{"formula": "α-quartz O2Si", "sg": "P3221", "case": "point defect v(O), net spin 0 μB at charge 0 and 1 μB at charge -1", "xc": "DD-r2SCAN", "remark": "the same atoms are lower as another defect; from an extrapolated curve; such barriers missed their lab check, and real ones can be far lower", "classical barrier for electron capture at charge state 0 (configuration-coordinate diagram) [eV]": 0.14, "Marcus activation energy for electron capture by the defect in charge state 0 [eV]": 0.13}
{"formula": "amorphous phase of In-Ga-Zn-O with 4:1:1 cation stoichiometry", "case": "O atom (bonded to 4 In at 2.12 to 2.40 Å), defect-free, quenched sample 3", "xc": "HSE06 on r2SCAN geometries", "remark": "such values missed their lab check; a learned potential made the glass", "¹⁷O quadrupole coupling constant (C_Q) [MHz]": 1.07}
{"formula": "amorphous Si4O5N2 network", "case": "one Ne atom, at one cell's lowest site, centred 2.79 Å from the nearest atom of the undisturbed glass, closest contact Ne to O 2.82 Å", "xc": "rev-vdW-DF2 on r2SCAN+rVV10 geometries", "remark": "not checked against measurements; a learned potential made the glass", "E(host + dissolved gas) − E(host) − E(free gas) [eV]": -0.05}
{"formula": "180° (010) wall between ferroelectric domains of Pca21 orthorhombic HfO2", "case": "with the tetragonal pattern kept and the polar layers in register, at -2% biaxial strain across the polar axis", "xc": "r2SCAN+rVV10", "mean Hf bond length in the bulk-like region of a domain [Å]": 2.125, "average bond length of Hf at the domain wall [Å]": 2.142, "mean bond length lav of Hf at the top of the barrier to domain-wall motion [Å]": 2.163}
{"formula": "clean W(110) surface", "case": "reaction Hf(NMe2)4 → Hf(NMe2)3* + NMe2* (Hf(NMe2)4 = tetrakis(dimethylamido)hafnium) at a full inhibitor layer of trimethoxy(phenyl)silane (bound by SiPh(OMe)3 → SiC9H13O3* + ½ H2; 1.3 per nm²), 1.48 nm² cell", "xc": "rev-vdW-DF2//r2SCAN+rVV10", "remark": "not checked against measurements", "ETS relative to the separated reactants [eV]": 0.28, "energy barrier with respect to the adsorbed state [eV]": 1.21, "ETS(inhibited) − ETS(uninhibited), each at its best site [eV]": 3.28, "adsorbed-product state energy with respect to the isolated reactants [eV]": -0.83}
{"formula": "amorphous phase of In-Ga-Zn-O with 3:2:1 cation stoichiometry", "case": "In atom (neighbours O at 2.06, 2.09, 2.15, 2.18 and 2.34 Å; nearest metal Zn at 3.01 Å), defect-free, quenched sample 2", "xc": "r2SCAN ΔSCF", "remark": "not checked against measurements; a learned potential made the glass", "EB(In 3d) − ⟨EB(In 3d, defect-free film)⟩ [eV]": 0.26}
{"formula": "β-N4Si3", "case": "Ti(Si)-v(N) associate, charge 0, spin 1/2, on the N site with 3 Si at a mean 1.73 Å, about Cs symmetry, nucleus: Ti with 4 N at 1.91 to 2.75 Å, part of the defect and with the most spin", "xc": "PBEsol on HSE06 geometries", "N↑ − N↓ in the atom's Voronoi cell [electrons]": 0.531}
{"formula": "a single Ru adatom at an A step (with a square microfacet) of Cu(111)", "xc": "transition-state theory on RPBE with r2SCAN+rVV10's prefactor", "remark": "the same calculation in r2SCAN+rVV10 missed its lab check on barriers; the adatom is metastable, as it's lower once it enters or rearranges the surface; the prefactor is assumed, and may be tenfold off; only a scale, as the barrier is under 3 kT", "kex,down per path (T = 100 °C) [s⁻¹]": 1.3e+11, "kex,down per path (T = 250 °C) [s⁻¹]": 2.6e+11, "kex,down per path (T = 400 °C) [s⁻¹]": 3.8e+11}